Simulation summary

Na₃NiH₅ (Cmcm, #63)
functional: r2SCAN
elastic tensor component C44: 26.1 GPa
elastic tensor component C55: 24.7 GPa
elastic tensor component C66: 18.6 GPa

BiCo₃O₈ (P2₁, #4)
functional: r²SCAN+U
hole effective mass along the c axis: 11 m_e
hole effective mass along b: 22 m_e
hole effective mass along the a axis: 44 m_e

CaAu₄As (F4̄3m, #216)
functional: r2SCAN
electronic density of states at the Fermi level N(EF): 0.40 per eV per atom

Hf₄Cu₂O (Fd3̄m, #227)
functional: r2SCAN
average Bader charge of Hf: 1.07 e
average Bader charge of Cu: -1.38 e
average Bader charge of O: -1.51 e